First-principles data

the aqueous cleavage of the Si-O bond of Si(OSiH3)2F-OSiH3 (a cluster model of SiO2) by water (helped by ethylenediamine), 3 further explicit waters, etchant at 1 mol/L, associative path | r2SCAN-D4/SMD//B3LYP-D4 (remark: this method missed its lab check; in ωB97M-V/SMD it lies below a neighboring minimum, so is no barrier from that side) | TS2 free energy referenced to the free reactants (H-transfer step, T = 25 °C) -1.7 kJ mol⁻¹
NiBi3 (space group Pnma, no. 62), r2SCAN structure, axes b < a < c | PBEsol (remark: without dispersion, so weakly bound layers or chains may lie too far apart) | specific Sharvin conductance, (111) plane 0.424 ×10¹⁵ S/m²
nickel beryllide (space group Pm-3m, no. 221) | RPBE (remark: not checked against measurements; the lattice has imaginary phonons at 295 K in one or more functionals) | specific Sharvin conductance, (001) plane 1.02 ×10¹⁵ S/m² | specific Sharvin conductance, (110) plane 1.01 ×10¹⁵ S/m² | specific Sharvin conductance, (111) plane 1.05 ×10¹⁵ S/m² | orientation-averaged ballistic conductance per unit area 1.02 ×10¹⁵ S/m²
amorphous Al2O3 with 7.2 OH per 100 Å² of surface, reaction OH* + AcOH → OAc* + H2O (AcOH = acetic acid), 1.11 nm² cell | r2SCAN+rVV10 (remark: one patch of a glass that a learned potential made; other bonds change too; the slab has a lower form) | r(Al–O) for the bond formed, product structure 1.79 angstrom
HfZrO4 (space group Pc), C on O's site next to Si on Hf's site, polar orthorhombic phase, Hf and Zr in alternate (001) planes, charge -2, on the O site with 2 Hf at 2.13 to 2.25 Å and 2 Zr at 2.13 to 2.26 Å | r2SCAN (remark: such values missed their lab check) | O 1s XPS binding energy shift from the pristine host (initial-state approximation, one atom 1.9 Å away from the defect center) 0.02 eV | O 1s XPS binding energy shift from the pristine host (initial-state approximation, one atom 2.3 Å away from the defect center) 0.15 eV | O 1s XPS binding energy shift from the pristine host (initial-state approximation, one atom 2.4 Å away from the defect center) 0.23 eV | O 1s XPS binding energy shift from the pristine host (initial-state approximation, one atom 2.6 Å away from the defect center) -0.87 eV | O 1s XPS binding energy shift from the pristine host (initial-state approximation, one atom 2.8 Å away from the defect center) -0.90 eV | O 1s XPS binding energy shift from the pristine host (initial-state approximation, one atom 3.0 Å away from the defect center) -0.85 eV
gas-phase DI channel e⁻ + C2F5COF → 2e⁻ + CF3CFCFO⁺ + F, parent molecule: pentafluoropropionyl fluoride | B2GP-PLYP-D3(BJ)//ωB97X-D3(BJ) (remark: this method's mean absolute error is over its lab check's limit) | thermochemical threshold at 0 K 14.76 eV
bond scission in a free ZnCl(NSi2H6) molecule to form ZnCl and NSi2H6 | ωB97M-V//ωB97X-D3(BJ) (remark: not checked against measurements) | 0 K bond dissociation energy 3.86 eV
cubic diamond (carbon), substitutional beryllium atom, net spin 3 μB at charge +1 and 2 μB at charge 0 | r2SCAN (remark: the spin is unsure; one charge would lose its carrier to a band) | configuration coordinate displacement ΔQ for the +1/0 transition 0.38 amu^½ Å | largest single-atom relaxation between charge states +1 and 0 0.08 angstrom
wurtzite AlN alloyed with Mg at 2.08% of the metal sites and O at 2.08% of the non-metal sites, stress-free, one quasi-random Al47MgN47O cell, lowest unconstrained path found for polarization reversal in 48 formula units | HSE06 on r2SCAN+rVV10 geometries (remark: not checked against measurements) | ferroelectric switching barrier 85.9 meV per formula unit
amorphous In-Ga-Zn oxide (In:Ga:Zn = 1:4:1), In atom (bonded to 5 O; 3.92 Å from the defect) at interstitial H (charge +1; as a hydroxyl; nearest metals Ga at 2.4 Å, Ga at 2.5 Å, Ga at 2.6 Å, Ga at 2.6 Å and In at 2.7 Å) | r2SCAN (remark: such values missed their lab check, which had only other elements; a learned potential made the glass) | ¹¹⁵In quadrupolar coupling constant C_Q -282 MHz | quadrupolar asymmetry parameter ηQ 0.82
bare TiN(100), bis(tert-butylimido)bis(dimethylamido)molybdenum adsorbed on a full inhibitor layer of aniline (bound by aniline → C6H6N* + ½ H2; 4.5 per nm²), less one molecule per cell,, 1.78 nm² cell, gas at 10 Pa | transition-state theory on rev-vdW-DF2//r2SCAN+rVV10 (remark: not checked against measurements; with estimated vibrations) | log10 of the fractional coverage of physisorbed or chemisorbed intact molecules in equilibrium with the gas at 250 °C, not counting reactions -10.6
SiO2 (amorphous, Si:OH = 6:1, model formula Si36O75H6), one Xe atom, at one cell's bottleneck, in a ring of 12 Si and 12 O atoms, centred 2.36 Å from the nearest atom of the undisturbed glass, closest contact Xe to O 2.89 Å | transition-state theory on r2SCAN+rVV10 (remark: not checked against measurements; the glass is a bond-switching model; uncertain by an order of magnitude or more; a real film may be far more permeable) | log₁₀[P/(mol m⁻¹ s⁻¹ Pa⁻¹)] (that cell, dilute gas, 25 °C) -34.7 | log₁₀[P/(mol m⁻¹ s⁻¹ Pa⁻¹)] (that cell, dilute gas, 200 °C) -27.3 | log₁₀[P/(mol m⁻¹ s⁻¹ Pa⁻¹)] (that cell, dilute gas, 400 °C) -23.4